DFT results

Calculations on the reaction SnH4(g) + H* → SnH3* + H2(g) (exchange with a surface group; the two bonds swap partners) at a surface Ge atom next to Ge on H/Si(001)-(2×1) (2.36 nm² cell) with r2SCAN+rVV10 yield a Sn-Ge internuclear distance across the new bond in the optimized product structure of 2.60 angstrom.